Calculated properties

Task: estimate the r2SCAN result for BeZnHg3Te5 [Pm, monoclinic].
Answer: volume 31.4 Å^3/atom

Q: What does SevenNet-l3i5 (machine-learned potential) give for YMoN3 [Pmc21]?
A: The volume is 13.5 Å^3/atom.